Calculated properties

Crystal; Case; Functional; Remark; IR band intensity per simulation cell (electric field along the surface normal) [km/mol]
α-cristobalite SiO2(101) slab bearing 4.9 single silanols (≡Si-OH) per square nanometer of surface; "band of the Hf-N stretch of N bonded to two C and Hf (mixed with the N-C stretch of CH2 bonded to C and N; the 2nd highest in wavenumber of 3 such; one mode per cell) at the reacting site after the step O-H* + Hf(NEtMe)4 → O-Hf(NEtMe)3* + HNEtMe, computational cell 1.6 nm² in area"; r²SCAN+rVV10; "not checked against measurements; the product may have lower forms"; 2.0